First-principles data

crystal & space group & system & theory & remark & smallest-magnitude principal value of the ¹⁷⁷Hf hyperfine tensor [MHz] & ¹⁷⁷Hf HFC principal value A$_{ii}$ (second largest in magnitude) [MHz] & principal component of A(¹⁷⁷Hf) with the largest absolute value [MHz] \\
\hline
monoclinic hafnium dioxide & P2$_{1}$/c & interstitial H atom next to Nb incorporated on the Hf sublattice, charge +1, spin 1/2, about C1 symmetry, nucleus: Hf with 7 O at 2.04 to 2.24 Å, 3.41 Å from the atom with the most spin & HSE & hardly checked against measurements for such a metal; the isotropic part lacks core polarization & 7.75 & 8.12 & 8.70 \\